Within DFT (LDA), Pb substituting for Sn in Zr4CdSnC2 in P-6m2 (1 in 4) is found to have a density of states within about 0.4 eV of the Fermi level of 0.487 states/eV per atom.

A silicon substitutional on aluminum (site 2 of 3) in Al5Mo in P6_322 (1 out of 30) was studied in SCAN (remark: doubtful: it includes the strain energy of another functional's geometry), where its substitution energy equals 0.67 eV.

Al4As3Ga2I3 in Cm was studied in rVV10, where its mean distance from Ga to its nearest neighbour equals 2.515 Å and its mean distance from Al to its nearest neighbour equals 2.502 Å.

A neutral O vacancy (site 2 of 4) in SnSiO4 in P21 (24-atom cell) was studied in vdW-DF, where its calculated widest gap near the Fermi level equals 2.961 eV and its calculated gap between filled and empty levels equals 2.961 eV.

Within r2SCAN+rVV10, a sheet of BiSbSeTe2 in R3m (3 layers) is found to have a calculated band gap of 0.24 eV.

Within LAK, the (10-10) surface of Sn3SSe2 in P-3m1 (3.6 Å film) is found to have a calculated smallest direct gap of 0.439 eV.

Within DFT-PBEsol, a neutral aluminum monovacancy in AlAsGaSb in R3m (28-site supercell, all Δμ = 0 relative to the elemental phases) is found to have a formation energy of 2.07 eV.

A 2D sheet of C3Ge2 in R3m (1-layer slab) was studied in DFT (LDA), where its density of states within about 0.2 eV of the Fermi level equals 0.127 states/eV per atom.

Within DFT-PBE, a neutral Sn-on-Si antisite (site 2 of 2) in HfSnSi2O8 in I-4m2 (36-atom cell, from the pure elements) is found to have a formation energy of 5.90 eV.

A 2D sheet of BiITe in P6_3mc (4-layer slab) was studied in PBEsol+D3, where its calculated band gap equals 0.34 eV. When bulk BiITe (P3m1) is measured, the optical gap is 0.39 eV (295 K, absorption).

Cu2Pt in P2_1/m was studied in DFT-r2SCAN, where its density of states within about 0.2 eV of the Fermi level equals 0.405 states/eV per atom.

Al2Ga4N3P3 in Cm was studied in DFT-PBEsol (remark: doubtful), where its density of states within about 0.4 eV of the Fermi level equals 0.029 states/eV per atom.